DFT results

At the transition-state theory on r²SCAN+rVV10 level, one Cl atom on free-standing graphene with a two-atom vacancy (remark: not checked against measurements; bonds of the sheet break open; rough, by a factor of ten or more; no tunnelling) shows a log₁₀ of the rate in s⁻¹ of crossing the membrane's permeation barrier from the landing site (T = 25 °C) of -12.3, a log10 A in s⁻¹, penetration from the landing site, 25 °C of 11.9, a log₁₀ of the rate in s⁻¹ of crossing the membrane's permeation barrier from the landing site (T = 400 °C) of 1.2 and a log10 A in s⁻¹, penetration from the landing site, 400 °C of 11.9. At the transition-state theory on RPBE-D3(0) on r²SCAN+rVV10 geometries level, one O atom on freestanding graphene with an SW defect (remark: not checked against measurements; bonds of the sheet break open; only between two bound sites, not for getting free; rough, by a factor of ten or more; no tunnelling) shows a log₁₀ of the rate in s⁻¹ of crossing the membrane's permeation barrier from the landing site (T = 25 °C) of -28.9 and a log₁₀ of the rate in s⁻¹ of crossing the membrane's permeation barrier from the landing site (T = 400 °C) of -5.5.